Simulation summary

| formula | space group | case | method | remark | substitution energy [eV] |
|---|---|---|---|---|---|
| fcc ruthenium metal | - | substitutional cobalt, 1 out of 27 | DFT-PBE | - | 0.29 |
| Li1 Pd3 | Pm-3m | arsenic-for-lithium substitution, 1 out of 8 | PET-OMat-S (machine-learned potential) | - | 0.12 |
| Al2 Li1 Na1 O4 | Pc | magnesium-for-lithium substitution, 1 out of 4 | PET-MAD-S 1.6 (machine-learned potential) | - | 1.15 |
| pyrargyrite (Ag3SbS3) | R3c | Sn substituting for Sb, 1 in 6 | DFT (LDA) | doubtful: it includes the strain energy of another functional's geometry | -0.20 |
| PdAu2In3 | Cmmm | Pt substituting for Pd, 1 in 6 | PET-OMAD-S (machine-learned potential) | doubtful: it relaxed to a cell whose proportions differ from the given one's by over 8% | 0.31 |
| Al3 As1 P2 | P3m1 | germanium-for-aluminum substitution (next to 4 P), 1 out of 12 | SevenNet-l3i5 (machine-learned potential) | - | 1.36 |
| 2H-WSSe | - | antimony-for-selenium substitution, 1 out of 8 | PBE+D3(BJ) | - | 2.16 |
| LiCaSb | P4/nmm | Se substituting for Sb, under +1% of biaxial strain in the (001) plane (on the ordered crystal's own axes), 1 in 8 | PET-OMat-S+D3(BJ) (machine-learned potential) | - | -0.68 |
| Nb1 P3 Ta1 W1 | P3m1 | lead-for-tantalum substitution, 1 out of 4 | SevenNet-0 (machine-learned potential) | - | 3.52 |
| Li2TaNbO6 | R-3 | W substituting for Nb, 1 in 4 | DFT-PBEsol | doubtful | 2.44 |
| Pt3 S6 Se2 Sn1 | P3m1 | chlorine-for-selenium substitution (site 2 of 2), 1 out of 6 | PBE+D3(BJ) | - | 0.59 |
| Ga2 In1 N3 | P3m1 | germanium-for-gallium substitution (site 2 of 4), 1 out of 12 | PBE+D3 | doubtful: it includes the strain energy of another functional's geometry | 1.55 |
| Li5CuCl6 | P3m1 | Na substituting for Li (site 2 of 5), 1 in 15 | MACE-MPA-0+D3(BJ) (machine-learned potential) | - | 0.30 |
| magnesite (magnesium carbonate) | - | hydrogen-for-oxygen substitution, 1 out of 18 | vdW-DF-cx | doubtful: it includes the strain energy of another functional's geometry | 5.86 |
| silver(I) chloride | R-3m | oxygen-for-chlorine substitution, biaxial ε∥ = +2.4% on (111), doping level 1/16 | DFT-PBEsol | - | 1.38 |
| C5 Si4 Ti1 | R3m | aluminum-for-silicon substitution (site 2 of 4), 1 out of 16 | DFT-PBEsol | doubtful | 1.75 |
| Cd2 Hg1 S2 Te1 | P3m1 | chlorine-for-sulfur substitution (next to 3 Cd and 1 Hg), 1 out of 8 | DFT (r2SCAN) | - | 0.27 |
| Ge3 N8 Si3 | Imm2 | sulfur-for-nitrogen substitution (site 4 of 4), 1 out of 16 | DFT (r2SCAN) | doubtful | 4.37 |
| GST-225 | Cm | bismuth-for-antimony substitution (site 1 of 2), 1 out of 8 | PET-MAD-S 1.6 (machine-learned potential) | - | -0.27 |
| Ge2PBr | - | I substituting for Br in a sheet, 1 in 8 | DFT-PBEsol | - | 0.32 |
| Al1 Si1 Sr1 | P-6m2 | gallium-for-aluminum substitution, 1 out of 8 | DFT-PBEsol | - | -0.23 |
| Ge2 Si1 Sn1 | P-4m2 | phosphorus-for-germanium substitution, 1 out of 16 | r²SCAN+SOC | doubtful: it includes the strain energy of another functional's geometry | 0.44 |
| layered Li2MnO3 | - | platinum-for-lithium substitution (site 2 of 3), 1 out of 12 | DFT (LDA) | - | 6.47 |
| Cd1 Li6 Zn1 | R-3m | gold-for-lithium substitution (next to 1 Cd, 10 Li and 3 Zn), 1 out of 24 | PET-OMat-S (machine-learned potential) | - | -1.24 |
| SiC | P3m1 | B substituting for C (site 2 of 5), 1 in 20 | DFT (LDA) | doubtful: it includes the strain energy of another functional's geometry | 2.15 |
| C1 O1 Y2 | R-3m | nitrogen-for-oxygen substitution, 1 out of 7 | DFT-PBEsol | - | 3.57 |
| Ge1 Si1 Sn1 | P3m1 | aluminum-for-germanium substitution (next to 3 Ge and 1 Sn), 1 out of 8 | DFT-PBEsol | - | 0.23 |
| hexagonal tungsten silicide | - | niobium-for-tungsten substitution, 1 out of 9 | r²SCAN+rVV10 | - | -0.98 |
| MoPb2 | P3212 | P substituting for Pb, 1 in 18 | DFT-PBEsol | - | -0.97 |
| Al1 Ga1 P2 | P3m1 | mercury-for-aluminum substitution, 1 out of 9 | optB88-vdW | doubtful: it includes the strain energy of another functional's geometry | 3.03 |
| ZnTlGaO4 | R3m | N substituting for O (next to 1 Ga), 1 in 16 | DFT-PBE | - | 4.48 |
| S7 Sn4 Te1 | R3m | bismuth-for-tin substitution (next to 6 S), 1 out of 8 | DFT-PBEsol | - | 1.14 |